Computed values

gadolinium arsenide (GdAs) (Fm-3m); DFT (PBE); ρ 7.54 g cm⁻³; energy relative to the most stable decomposition products -333 meV per atom; cohesion energy 4.87 eV/atom; DOS at the Fermi level 0.09 per eV per atom
manganese chloride (MnCl2) (P-1); DFT (PBE); ρ 3.03 g cm⁻³; energy relative to the most stable decomposition products 23 meV per atom; cohesion energy 3.35 eV/atom [experimental value: MnCl2 (R-3m): density 2.98 g/cm³ (given as specific gravity), cohesive energy 240.4 kcal/mol]
PbSb2Te4 (R-3m); DFT (r2SCAN); ρ 6.63 g cm⁻³; energy relative to the most stable decomposition products 7 meV per atom; cohesion energy 2.65 eV/atom
Aurivillius-phase barium bismuth tantalate (I4/mmm); DFT (r2SCAN); ρ 9.18 g cm⁻³; energy relative to the most stable decomposition products 17 meV per atom; cohesion energy 5.99 eV/atom
Pd3Sb (I-4); DFT (r2SCAN); ρ 10.75 g cm⁻³; energy relative to the most stable decomposition products 52 meV per atom; cohesion energy 4.09 eV/atom; DOS at the Fermi level 0.33 per eV per atom
N4Te3 (Fm-3m); r²SCAN+rVV10; ρ 5.06 g cm⁻³; energy relative to the most stable decomposition products 1069 meV per atom; cohesion energy 2.77 eV/atom
NaCu4S4 (P2/c); DFT (r2SCAN); ρ 4.02 g cm⁻³; energy relative to the most stable decomposition products 50 meV per atom; cohesion energy 3.60 eV/atom; DOS at the Fermi level 0.87 per eV per atom
LaHBr2 (P6_3/mmc); rev-vdW-DF2; ρ 4.93 g cm⁻³; energy relative to the most stable decomposition products -42 meV per atom
Sr3Rh7Cu8 (Cmmm); DFT (r2SCAN); ρ 8.43 g cm⁻³; energy relative to the most stable decomposition products 16 meV per atom; cohesion energy 4.28 eV/atom; DOS at the Fermi level 0.80 per eV per atom
OH2Br2 (P2_1); optB86b-vdW; ρ 3.14 g cm⁻³; energy relative to the most stable decomposition products 45 meV per atom
CsCd4Sb3 (Cmcm); r²SCAN+rVV10; ρ 6.25 g cm⁻³; energy relative to the most stable decomposition products -3 meV per atom; cohesion energy 2.09 eV/atom
Al2V3O6 (C2/m); r²SCAN+U; ρ 4.75 g cm⁻³; energy relative to the most stable decomposition products 118 meV per atom